Computed values

| Formula | System | Method | Remark | Energy difference between substitutional C and the most stable state of C there [eV] |
|---|---|---|---|---|
| interfacial diffusion of C at the Cu(111)/Ru(0001) coincidence interface | matched at 13:12 surface cells, rotated by 16.1°, Ru strained by -2.7% and -2.7% | DFT-r2SCAN | this method missed its lab check; an idealized interface; metastable, as the host can rebuild around the defect | 0.94 |